Calculated properties

single gas-phase pair of neutral O and Ir atoms, classical trajectories on the repulsive branch of the lowest potential curve found, Ir impinging on stationary O, laboratory impact energy by scalar-relativistic r²SCAN (remark: not checked against measurements) => stopping cross section due to elastic nuclear collisions at 1301 eV 509 eV Å², stopping cross section due to elastic nuclear collisions at 3904 eV 971 eV Å², stopping cross section due to elastic nuclear collisions at 13014 eV 1740 eV Å², stopping cross section due to elastic nuclear collisions at 39043 eV 2550 eV Å²
diamond cubic Si in Fd-3m, C on Si's site next to interstitial F, charge -1, Cs but nearly C2v symmetry, local vibrational mode: the 3rd highest of 3 by DFT (r2SCAN) (remark: less sure, as it changed much in a smaller cell) => harmonic vibrational wavenumber 539 cm-1, harmonic vibrational wavenumber after ¹²C → ¹³C isotopic substitution of the defect's C 526 cm-1